Simulation summary

Calculations on Al4Se3S2 (C2/m, monoclinic) with PBEsol yield a calculated band-gap energy of 0.00 eV.
With PET-OMAD-S (machine-learned potential), we obtain for the gallium aluminum arsenide GaAl2As3 (I-4m2, tetragonal) (+2.4% (110) biaxial strain, out-of-plane dimension fixed) an elastic strain energy of 11.46 meV/atom and a mean in-plane normal stress in the tension-positive convention of 3.192 GPa.
Calculations on intermetallic CaPbScIn (F-43m, cubic) with HSE06 yield an average DOS within approximately ±0.2 eV of the Fermi level of 0.528 states/eV per atom and a Fermi velocity averaged over the Fermi surface of 7.572 10⁵ m/s.
Calculations on intermetallic Ti2FeCoAl8 (I4/mmm, tetragonal) with PBEsol yield a lowest zone-center optical phonon frequency (negative if imaginary) of 129.4 1/cm.